{"compound": "amorphous SiO2 dried to 1.4 free OH per nm², with strained Si atoms exposed", "system": "reaction AsH3 → AsH2* + H* (opening one of the surface's Si-O bonds), 1.45 nm² surface unit cell", "method": "r²SCAN+rVV10", "remark": "one patch of a glass that a learned potential made; the slab has a lower form", "product-state length of the newly formed As–O bond [Å]": 1.85, "product-state length of the newly formed H–Si bond [Å]": 1.46}
{"compound": "gas-phase dissociative ionization e⁻ + AlMe(NHtBu) → Al(NHtBu) + CH3⁺ + 2 e⁻", "method": "CCSD(T)//ωB97X-D3(BJ)", "remark": "not checked against measurements", "reaction threshold energy from thermochemistry at 0 K [eV]": 11.45}